| formula | space group | case | functional | remark | result |
|---|---|---|---|---|---|
| CH2NCH2 surface species on an WSi2(112) slab (tetragonal, Si-terminated) | - | - | r²SCAN+rVV10//rev-vdW-DF2 | the same calculation in rev-vdW-DF2 missed its lab check | formation energy relative to CH4(g), NH3(g) and H2(g) 1.62 eV |
| Co | P63/mmc | substitutional Ge on the Co site at a prismatic ⟨a⟩ edge dislocation, dislocation with 1/3⟨11-20⟩ Burgers vector on the (1-100) slip plane, line sense along [0001], supercell length 8.2 Å per defect along the line | r²SCAN on RPBE geometries | this method missed its lab check in other metals; this method wrongly puts fcc cobalt below hcp | segregation energy to the dislocation, sign chosen so that positive means attraction 0.33 eV |
| gas-phase negative ion formation via e⁻ + TiCl3I → TiCl3⁻ + I | - | - | B2GP-PLYP-D3(BJ)//ωB97X-D3(BJ) | not checked against measurements | thermochemical threshold at 0 K 0.72 eV |
| gaseous IrO2H⁻ | - | anion of: hydridodioxoiridium | ωB97M-V//ωB97X-D3(BJ) | - | ground-state multiplicity 2 |
| bulk ZnF2 | P42/mnm | etch reaction ZnF2(s) + 2 HBr(g) → ZnBr2(g) + 2 HF(g) | rev-vdW-DF2//r²SCAN+rVV10 | only r2SCAN+rVV10 has a lab check's verdict | energy of the overall reaction per atom removed 0.64 eV |
| bare W(110) surface | - | reaction AlMe2(OiPr) → AlMe(OiPr)* + Me* (AlMe2(OiPr) = isopropoxodimethylaluminium) at a full inhibitor layer of butanethiol (bound by BuSH → C4H9* + S* + ½ H2; 2.7 per nm²), surface cell area 1.48 nm² | r²SCAN+rVV10 | not checked against measurements; from a constrained structure, not a true saddle; the inhibitors move aside, over an unknown barrier; the top may be a constrained point on the way into the layer | transition-state energy referenced to the reactants at infinite separation -0.04 eV; ETS(inhibited) − ETS(uninhibited), each at its best site 2.94 eV |
| Ge-N cleavage by aqueous HF2⁻ etchant on surface-oxidized Ge nitride (surface cluster model Ge(OH)3-NH2) | - | plus 3 explicit H2O, etchant conc. 1 M, proceeding associatively | LC-ωPBE-D3(BJ)/SMD//B3LYP-D4 | this method missed its lab check | complexation free energy at 25 °C (reactant complex minus separated reactants) 16.0 kJ mol⁻¹; Gibbs free energy of the first transition state (Ge-F bond formation) relative to the separated reactants at 25 °C 30.8 kJ mol⁻¹; Gibbs free energy at 25 °C of adduct intermediate Int1 referenced to the infinitely separated reactants -18.8 kJ mol⁻¹; ΔG of TS2 vs. separated reactants (Ge–F formation, 25 °C) 11.1 kJ mol⁻¹; free energy of intermediate 2 (an adduct) with respect to the isolated reactants at 25 °C -21.4 kJ mol⁻¹; ΔG‡ for Ge-N bond cleavage via TS3 measured from the separated reactants at 25 °C 11.2 kJ mol⁻¹ |
| bare Mo(110) surface | - | reaction MoOCl4 → MoOCl4* (between the inhibitors) at a full inhibitor layer of butanethiol (bound by BuSH → C4H9S* + ½ H2; 5.9 per nm²), surface cell area 1.54 nm² | r²SCAN+rVV10 | not checked against measurements; the adsorbed precursor is ionized, so this holds only at about one per cell; the inhibitors move aside, over an unknown barrier; the top may be a constrained point on the way into the layer | activation barrier relative to the adsorbed state 2.25 eV |
| clean Ru(0001) vs. amorphous SiO2 with 4.1 OH/nm² | - | initial uptake of RuO4 after the inhibitor 1,2,4-triazole (100 Pa; a layer with a one-molecule gap in each cell wherever it stays), p_precursor = 10 Pa | transition-state theory on optB88-vdW//r²SCAN+rVV10 (no better than guessing on published processes) | r2SCAN+rVV10 missed its lab check on sticking probabilities; first steps on ideal surfaces, not a film's selectivity; one patch of a glass that a learned potential made; the limits are for a further step that takes 1 s or no time; the slab has a lower form; this approach missed its lab check on selectivity; uptake on Ru(0001) may be too high | lower bound on the uptake rate on Ru(0001) relative to that on SiO2 at 150 °C, as log10 10.1; lower bound on the uptake rate on Ru(0001) relative to that on SiO2 at 250 °C, as log10 9.0; upper limit of log10 of the uptake rate on Ru(0001) over that on SiO2 at 150 °C 22.2; upper limit of log10 of the uptake rate on Ru(0001) over that on SiO2 at 250 °C 21.1 |
| otherwise hydrogen-saturated 2×1 silicon (001) surface | - | band of the bend of SiH bonded to B and two Si (mixed with the rock of BH2 bonded to Ge and Si; one mode per cell) at the reacting site after the step BH3(g) → BH2* + H* (at the two atoms of one dimer (bare Si and bare Ge)), 2.4 nm² surface cell | r²SCAN+rVV10 | not checked against measurements; this method's intensities are noisy on Si and Ge, and weak ones by twofold or more; the product may have lower forms | IR intensity per cell from the dynamic dipole normal to the surface 0.0 km/mol |
| hydroxylated rutile SnO2(110), with 4.7 terminal OH and 4.7 bridging OH per nm² | - | reaction O-H* + SiMe3(NMe2) → O-SiMe3* + HNMe2 (SiMe3(NMe2) = (dimethylamino)trimethylsilane), 1.29 nm² cell | r²SCAN+rVV10 | this method missed its lab check on barriers; a lower path may exist; sensitive to the slab's thickness | transition-state energy referenced to the reactants at infinite separation -0.07 eV; highest energy barrier from a minimum lying on the path itself 0.84 eV |
| the second intermediate in the aqueous cleavage of the Zr-O bond of Zr(OH)3-OSi(OH)3 (a cluster model of a silicate of Zr) by HF with H3O⁺ | - | 3 further explicit waters, etchant at 1 mol/L, its parts already together, a path on which the metal first binds the new group; at this point: with the bond whole and a new group other than water on the metal | ωB97M-V/SMD//B3LYP-D4 | - | Zr-O WBO (bond to leaving group) 0.30; IAO charge on the central Zr atom 1.79 e; charge of the departing O atom in the intrinsic atomic orbital basis -0.86 e; WBI of the newly formed Zr–F bond 0.70 |
| surface decomposition of CH3C(CH3)N* to CH3C(CH2)N* + H* on the Al termination of θ-CuAl2(001) | - | - | harmonic transition-state theory on optB88-vdW//rev-vdW-DF2 | the same calculation in rev-vdW-DF2 missed its lab check on barriers | log10(kf/s⁻¹) at 200 °C 4.5; log10(kf/s⁻¹) at 300 °C 6.1; log10(kf/s⁻¹) at 400 °C 7.2; log10 of the reverse rate constant in s⁻¹ at 300 °C, per site at unit coverages 6.2 |
| bare (0001) β-Si3N4 | - | surface N atom (bonded to 2 Si, and to B of the adsorbate; 0.3 Å below the adsorbate-free surface's top heavy atom) beside reacted BCl3 (split into BCl2 (on N and Si) and Cl (on Si)), coverage 0.67 × 10¹⁴ cm⁻² | r²SCAN ΔSCF on r²SCAN+rVV10 geometries | its lab check passed, but had no case like this; the surface is metastable, as it has a lower form; other products may be lower | N 1s core-electron binding energy (CEBE) from the adsorbate-free substrate's vacuum level on a scale anchored to one measured line 403.84 eV; nitrogen 1s core-electron binding energy shift (ΔCEBE) from the same level in the substrate 1.20 eV; initial-state contribution to the substrate-referenced nitrogen 1s binding-energy shift 0.92 eV; final-state (screening) contribution to the N 1s binding energy shift from the substrate line 0.28 eV |
| free pair of neutral sulfur and krypton atoms | - | lowest state found, E(AB) − E(A) − E(B) | scalar-relativistic r²SCAN | not checked against measurements | interaction potential at an internuclear distance of 0.5 Å 1156.1 eV; interaction potential at an internuclear distance of 0.6 Å 647.5 eV; interaction potential at an internuclear distance of 0.7 Å 395.2 eV; interaction potential at an internuclear distance of 0.8 Å 258.9 eV; interaction potential at an internuclear distance of 0.9 Å 174.4 eV; interaction potential at an internuclear distance of 1 Å 117.2 eV |
| CHCHC on Ru/Si-terminated RuSi(110) (CsCl prototype) | - | - | rev-vdW-DF2 | - | smallest bond length between C of the adsorbate and Si of the surface 1.84 angstrom; smallest bond length between C of the adsorbate and Ru of the surface 2.04 angstrom; maximum C-C bond length within the adsorbate 1.43 angstrom; adsorbate C–H bond length 1.10 angstrom |